DFT results

LiZn(CO3)(OH) in No. 31 / r2SCAN (on a learned potential's structures, which DFT didn't relax again where its forces were small, with any size correction from that potential's own relaxations) / Li vacancy migration barrier 0.23 eV
Li2Zn2C3O9 in No. 155, ion: Li, by: vacancy, directions: 1 / r2SCAN (on a learned potential's structures, which DFT didn't relax again where its forces were small, with any size correction from that potential's own relaxations) / Li vacancy migration barrier 0.03 eV